formula, symmetry, system, method, ionized Cu impurity formation energy for EF at the top of the valence band [eV]
PtGe2Te2I2Br2, "P-3m1, No. 164", Cu_Ge, "derived from HSE06, and from a hydrogen-like model (on r²SCAN+rVV10's band mass), and from the study of a defect (r²SCAN+rVV10, against HSE06's band edges)", -0.27
PtGe2Te2I2Cl2, "P-3m1, No. 164", Cu_Ge, "derived from HSE06, and from a hydrogen-like model (on r²SCAN+rVV10's band mass), and from the study of a defect (r²SCAN+rVV10, against HSE06's band edges)", -0.46